First-principles data

Compound & System & Method & Remark & Computed smallest direct gap [eV] \\
\hline
ε-tellurium(IV) iodide & -2.4% isotropic strain within the (001) plane & HSEsol & doubtful: the step to a band edge, which was taken from another method's bands, may not hold here & 2.388 \\